amorphous In-Ga-Zn oxide (In:Ga:Zn = 1:1:4), Zn atom (bonded to 5 O; to 4 O without the defect; 3.79 Å from the defect) at an O vacancy holding one H (charge -1; as H on metal; the missing O was bonded to 1 In and 3 Zn; nearest metals Ga at 1.5 Å, In at 1.8 Å, Zn at 2.5 Å, Zn at 2.6 Å and Zn at 3.3 Å) by r²SCAN (remark: not checked against measurements; a learned potential made the glass; metals trap two of the electrons, and in HSE06 such forms are almost never as stable as charge +1; without the cell's charged background, about 0.2 eV higher per unit of positive charge; with the core hole its sign may differ) -> initial-state Zn 1s core-level binding energy shift relative to the Zn average in the defect-free film 0.34 eV, ΔE_B(Zn 1s, initial state) with respect to the same site in the defect-free cell -0.05 eV
amorphous indium zinc oxide with an atomic In:Zn ratio of 1:3, Zn atom (bonded to 4 O; 3.86 Å from the defect) at an O vacancy (charge 0; the missing O was bonded to 2 In and 1 Zn; nearest metals Zn at 1.6 Å, In at 1.9 Å, In at 2.3 Å, Zn at 2.7 Å and Zn at 3.1 Å) by r²SCAN (remark: not checked against measurements; a learned potential made the glass; it may ionize in a larger cell; with the core hole its sign may differ) -> initial-state Zn 1s core-level binding energy shift relative to the Zn average in the defect-free film 0.47 eV, ΔE_B(Zn 1s, initial state) with respect to the same site in the defect-free cell 0.01 eV
amorphous form of InGaZnO₄, Zn atom (bonded to 4 O; 3.61 Å from the defect) at an O vacancy (charge +2; the missing O was bonded to 1 In and 2 Ga; nearest metals Ga at 1.9 Å, Ga at 2.2 Å, In at 2.3 Å, Zn at 2.8 Å and Zn at 2.9 Å) by r²SCAN (remark: not checked against measurements; a learned potential made the glass; without the cell's charged background, about 0.2 eV higher per unit of positive charge; with the core hole its sign may differ) -> initial-state Zn 1s core-level binding energy shift relative to the Zn average in the defect-free film 0.19 eV, ΔE_B(Zn 1s, initial state) with respect to the same site in the defect-free cell 0.10 eV
amorphous In-Ga-Zn oxide (In:Ga:Zn = 1:3:2), Zn atom (bonded to 4 O; to 5 O without the defect; 2.31 Å from the defect) at an O vacancy holding one H (charge +1; as H on metal; the missing O was bonded to 1 In, 1 Ga and 2 Zn; nearest metals Ga at 1.7 Å, Zn at 2.1 Å, Zn at 2.3 Å, In at 2.8 Å and Ga at 3.5 Å) by r²SCAN (remark: not checked against measurements; a learned potential made the glass; without the cell's charged background, about 0.2 eV higher per unit of positive charge; with the core hole its sign may differ) -> initial-state Zn 1s core-level binding energy shift relative to the Zn average in the defect-free film 0.57 eV, ΔE_B(Zn 1s, initial state) with respect to the same site in the defect-free cell 0.66 eV
amorphous In-Zn oxide (In:Zn = 1:5), Zn atom (bonded to 4 O; 2.25 Å from the defect) at an O vacancy (charge +2; the missing O was bonded to 4 Zn; nearest metals Zn at 1.9 Å, Zn at 2.3 Å, Zn at 2.3 Å, Zn at 2.6 Å and Zn at 3.1 Å) by r²SCAN (remark: not checked against measurements; a learned potential made the glass; without the cell's charged background, about 0.2 eV higher per unit of positive charge; with the core hole its sign may differ) -> initial-state Zn 1s core-level binding energy shift relative to the Zn average in the defect-free film -0.19 eV, ΔE_B(Zn 1s, initial state) with respect to the same site in the defect-free cell 0.13 eV
In-Ga-Zn oxide (amorphous, 2:1:3 metal atomic ratio), Zn atom (bonded to 4 O; 3.55 Å from the defect) at an O vacancy holding one H (charge -1; as H on metal; the missing O was bonded to 1 In, 2 Ga and 1 Zn; nearest metals Ga at 1.3 Å, In at 1.7 Å, Zn at 2.7 Å, Ga at 3.1 Å and Zn at 3.3 Å) by r²SCAN (remark: not checked against measurements; a learned potential made the glass; metals trap two of the electrons, and in HSE06 such forms are almost never as stable as charge +1; without the cell's charged background, about 0.2 eV higher per unit of positive charge; with the core hole its sign may differ) -> initial-state Zn 1s core-level binding energy shift relative to the Zn average in the defect-free film -0.10 eV, ΔE_B(Zn 1s, initial state) with respect to the same site in the defect-free cell -0.01 eV
In-Ga-Zn oxide (amorphous, 5:1:6 metal atomic ratio), Zn atom (bonded to 4 O; 3.92 Å from the defect) at an O vacancy (charge +2; the missing O was bonded to 4 In; nearest metals In at 1.8 Å, In at 2.2 Å, In at 2.2 Å, In at 2.8 Å and In at 3.6 Å) by r²SCAN (remark: not checked against measurements; a learned potential made the glass; includes a lasting rearrangement of the glass; without the cell's charged background, about 0.2 eV higher per unit of positive charge; with the core hole its sign may differ) -> initial-state Zn 1s core-level binding energy shift relative to the Zn average in the defect-free film 0.35 eV, ΔE_B(Zn 1s, initial state) with respect to the same site in the defect-free cell 0.27 eV
amorphous In-Ga-Zn oxide (In:Ga:Zn = 1:1:2), Zn atom (bonded to 4 O; 3.82 Å from the defect) at an O vacancy holding one H (charge +1; as H on metal; the missing O was bonded to 1 In and 3 Zn; nearest metals Zn at 1.8 Å, In at 2.1 Å, Zn at 2.3 Å, Zn at 2.5 Å and Zn at 3.6 Å) by r²SCAN (remark: not checked against measurements; a learned potential made the glass; without the cell's charged background, about 0.2 eV higher per unit of positive charge; with the core hole its sign may differ) -> initial-state Zn 1s core-level binding energy shift relative to the Zn average in the defect-free film 0.06 eV, ΔE_B(Zn 1s, initial state) with respect to the same site in the defect-free cell 0.12 eV